r2SCAN+rVV10 run on parallel-plate capacitor of wurtzite-type Al0.67Sc0.33N(0001) with both Al(111) plates grounded, 8 cation planes thick, ordered alloy with zigzag chains of the rarer cation, fcc Al strained to fit the film, abrupt single-domain model, with 1/3 F added for each outermost cation at its top interface, polarized away from the top interface, at the interface that the polarization points away from (remark: not checked against measurements; an electrode reconstructed) finished: interfacial Sc–Al contact density (Sc in the film, Al in the electrode) = 7.2 per nm², length of the shortest contact between scandium in the film and aluminum in the electrode = 3.21 Å, mean interfacial bond length between film Sc and electrode Al = 3.24 Å